BaFe<sub>2</sub>OS<sub>2</sub> [Pmmn, no. 59] by DFT (r2SCAN) => average spin moment per Fe atom including induced moments 4 μB
KEuVO<sub>4</sub> [Cmcm, no. 63] by r2SCAN+U => average spin moment per Eu atom including induced moments 6.99 μB
CuNiFe<sub>4</sub>O<sub>8</sub> [C2/m, no. 12] by DFT (r2SCAN) => average spin moment per Cu atom including induced moments 0.85 μB, average spin moment per Ni atom including induced moments 1.86 μB
spinel MnSc<sub>2</sub>Se<sub>4</sub> by DFT (r2SCAN) => average spin moment per Mn atom including induced moments 5 μB